Task: estimate the scalar-relativistic r2SCAN result for a pair of neutral Al and Cr atoms in vacuum (lowest electronic state found, classical scattering, repulsive part of the potential, Cr projectile on a stationary Al target, lab-frame energy) (remark: not checked against measurements).
Answer: nuclear stopping cross section (at 293 eV) 400 eV Å², nuclear stopping cross section (at 878 eV) 688 eV Å², nuclear stopping cross section (at 2927 eV) 1030 eV Å² and nuclear stopping cross section (at 8781 eV) 1400 eV Å²

Task: estimate the ωB97M-V//r2SCAN+rVV10 result for the reaction [C11H19O2]* + HfCp(NMe2)3 → NMe2* + [C11H19O2]Hf(C5H5)(NMe2)2* (HfCp(NMe2)3 = (cyclopentadienyl)tris(dimethylamido)hafnium) at a full inhibitor layer of 2,2,6,6-tetramethyl-3,5-heptanedione (enol) (bound by Hthd + OH* → C11H19O2* + H2O; 1.4 per nm²), less one molecule per cell, on amorphous SiO2 surface bearing 4.1 OH groups per nm² (lateral cell area: 1.45 nm²) (remark: not checked against measurements; an unconfirmed saddle; one patch of a glass that a learned potential made; the slab has a lower form).
Answer: transition-state energy (relative to the separated reactants) 1.48 eV and activation barrier (from the adsorbed state) 2.61 eV

Task: estimate the ωB97X-D3(BJ) result for gaseous MgH2⁺ (doublet, in loosely held pieces, cation of: magnesium dihydride).
Answer: harmonic wavenumber (mode 1 of 3 in ascending order) 337 cm-1, harmonic wavenumber (mode 2 of 3 in ascending order) 502 cm-1 and harmonic wavenumber (mode 3 of 3 in ascending order) 4277 cm-1

Task: estimate the r2SCAN+rVV10 result for the band of the Mo-Cl stretch of Cl bonded to Mo (2 modes per cell) at the reacting site after the step O-H* + MoCl5 → O-MoCl4* + HCl on hydroxylated α-Al2O3(0001) slab bearing 15.3 bridging OH per square nanometer of surface (lateral cell size 1.4 nm²) (remark: such values missed their lab check in r2SCAN+rVV10; the product may have lower forms; less sure, as it couples to atoms that were held).
Answer: harmonic wavenumber (intensity-weighted mean) 354 cm-1 and harmonic wavenumber with D in place of H 348 cm-1

Q: What does r2SCAN+rVV10//rev-vdW-DF2 give for MoO(OH)Cl2 adsorbed on Mo(110) (remark: the same calculation in rev-vdW-DF2 missed its lab check)?
A: The formation energy (against Mo(s), HCl(g), H2O(g) and H2(g)) is -5.63 eV.

Task: estimate the r2SCAN+rVV10 result for the reaction O-H* + Ti(OiPr)4 → O-Ti(OiPr)3* + iPrOH (first ligand exchange) on amorphous HfO2 with 6.7 OH groups per square nanometer (1.19 nm² slab cell) (remark: this method missed its lab check on barriers; crowded by its periodic images; one patch of a glass that a learned potential made).
Answer: activation barrier (from the adsorbed state) 0.47 eV, transition-state energy (relative to the separated reactants) -2.17 eV and reverse barrier (from the adsorbed products) 0.21 eV

Q: What does DFT-r2SCAN give for an O atom (bonded to 3 Zn; 3.44 Å from the defect) at an O vacancy (charge +2; the missing O was bonded to 3 In and 1 Zn; nearest metals In at 2.3 Å, Zn at 2.5 Å, In at 2.7 Å, In at 3.2 Å and In at 3.3 Å) in amorphous indium zinc oxide with an atomic In:Zn ratio of 1:2 (remark: not checked against measurements; a learned potential made the glass; without the cell's charged background, about 0.2 eV higher per unit of positive charge; with the core hole its sign may differ)?
A: The initial-state O 1s binding-energy shift (relative to its element's mean in the defect-free film) is -0.46 eV and the initial-state O 1s binding-energy shift (relative to the same atom without the defect) is 0.13 eV.

Task: estimate the rev-vdW-DF2 result for CH3C(CH2)NCCHN on the mixed aluminum/cobalt-terminated CoAl (110) surface.
Answer: shortest bond from adsorbate C to surface Co 2.05 Å, shortest bond from adsorbate C to surface Al 1.99 Å, shortest bond from adsorbate H to surface Co 1.71 Å, shortest bond from adsorbate N to surface Al 1.87 Å, shortest bond from adsorbate N to surface Co 1.93 Å and C-H bond length within the adsorbate 1.18 Å

Q: What does HSE06 (relaxed in HSE06) give for amorphous InGaZnO4 with one O atom replaced by N (averaged across sites) (remark: a learned potential made the glass; not checked against measurements, and a related check on crystals missed)?
A: The reaction energy of filling the O vacancy (negative if favourable) (from ½N2, charge 0 when empty and -1 when filled, Fermi level at the conduction band minimum) is 0.24 eV and the reaction energy of filling the O vacancy (negative if favourable) (from ½N2, charge +2 when empty and -1 when filled, Fermi level at the conduction band minimum) is 0.08 eV.

Task: estimate the harmonic transition-state theory on r2SCAN+rVV10//rev-vdW-DF2 result for the surface reaction Al(CH3CH(CH2)CH3)I2(ads) → AlI2(ads) + CH3CH(CH2)CH3(ads) on Al-terminated γ-TiAl(110) (remark: the same calculation in rev-vdW-DF2 missed its lab check on barriers; only an estimate, as no saddle converged; the slab's lower magnetic state isn't used).
Answer: log10 of the forward rate constant in s⁻¹ (200 °C) 9.8, log10 of the forward rate constant in s⁻¹ (300 °C) 10.2, log10 of the forward rate constant in s⁻¹ (400 °C) 10.5, log10 of the backward rate constant in s⁻¹ (300 °C, per site at unit coverages) 11.1 and log10 of the reaction probability per collision from the gas (300 °C) 0.0

Q: What does DFT-HSE06 give for Vac_N-H_i in GaN (gallium nitride) (net spin moment: 1 μB for charge +1, 0 μB for charge 0) (remark: one charge is never the lowest (negative U); such values missed their lab check)?
A: The relaxation energy (charge +1, from the geometry of charge 0) is 1.05 eV, the Huang Rhys factor (charge +1, from the geometry of charge 0) is 36, the effective phonon energy (charge +1, along the +1/0 configuration coordinate) is 26 meV, the relaxation energy (charge 0, from the geometry of charge +1) is 1.08 eV, the Huang Rhys factor (charge 0, from the geometry of charge +1) is 33 and the effective phonon energy (charge 0, along the +1/0 configuration coordinate) is 30 meV.

Task: estimate the rev-vdW-DF2 result for Ru(acac)3 on the H-covered Ru(0001) surface (H coverage 7.5 nm⁻²) (1.59 nm² cell, acac: acetylacetonate) (remark: this method missed its lab check on clean surfaces).
Answer: adsorption energy (negative if bound) -2.79 eV and change in adsorption energy from the clean surface (positive if weaker) 0.37 eV

Q: What does RPA@PBEsol//r2SCAN+rVV10 give for Hf(NMe2)4 adsorbed on a free monolayer of MoS2 (molecular adsorption, coverage 0.72 nm⁻²) (remark: not checked against measurements)?
A: The adsorption energy (negative if bound) is -0.44 eV.

Q: What does r2SCAN + Boltzmann transport with a constant mean free path give for Lu2ReC2 in Pnma (r2SCAN cell and atomic positions, with c > a > b) (remark: this method missed its lab check)?
A: The apparent carrier density from the size of the mean Hall coefficient at 295 K is 1.71 ×10²² cm⁻³ and the Hall mobility at 295 K per nm of mean free path is 1.48 cm²/(V s).

Q: What does PBE0-D3(BJ)//ωB97X-D3(BJ) give for the gas-phase dissociative ionization e⁻ + MoCpCl2 → MoCl2 + Cp⁺ + 2 e⁻ (remark: not checked against measurements)?
A: The thermochemical threshold energy at 0 K is 11.99 eV.

Q: What does TASK give for O vacancy near the amorphous HfO2/amorphous InGaZnO4 interface (4.3 Å deep in the a-HfO2 layer measured from interface 1, bonded to 3 Hf) (remark: one site in one model; shallow levels aren't counted; a nearby site is lower; a lower state of another sort isn't counted; includes a wider rearrangement of the stack; a lower structure may be missing)?
A: The stable charge across the gap of amorphous InGaZnO4 is 2 e.